First-principles data

compound & system & method & remark & log10 of the rate constant in s⁻¹ (once the molecule is beside the bond, 25 °C) \\
\hline
amorphous GeS2 & reaction Ge-S + NH3 → Ge-NH2 + H-S of one molecule with one Ge-S bond, at one 2.22 Å bond picked as typical, with the attacked Ge bonded to 4 S, and the leaving S to 2 Ge at an angle of 100° to the bond & transition-state theory on r²SCAN+rVV10 & not checked against measurements; a learned potential made the glass; other bonds change too; may be several orders of magnitude too high; the highest of 2 saddles; includes the molecule's move from another atom, where it may react more easily; no tunnelling or back reaction & -7.2 \\